[r2SCAN meta-GGA] Nb2Mn3Co (21-30) (space group No. 194): surface energy = 2.5 J/m2
[r²SCAN+rVV10] InGa7Sb8 (space group F-43m), (110) surface: surface energy = 0.7 J/m2
[r2SCAN meta-GGA] WSi (space group P213), (201) surface: surface energy = 2.5 J/m2
[r2SCAN meta-GGA] Pt5Ge (111) (space group No. 12) (remark: perhaps lowered by a distortion): surface energy = 1.4 J/m2
[r2SCAN meta-GGA] Li13P4N10Br3 (311) (space group No. 225) (remark: perhaps lowered by a distortion): surface energy = 1.1 J/m2
[r²SCAN+rVV10] Bi23WTe24Se24 (010) (space group No. 1): surface energy = 0.3 J/m2
[r2SCAN meta-GGA] LaPd3Pt2 (100) (space group No. 65): surface energy = 1.6 J/m2
[r²SCAN+rVV10] NiPdSb6 (10-1) (space group No. 12), spin-unpolarized: surface energy = 0.7 J/m2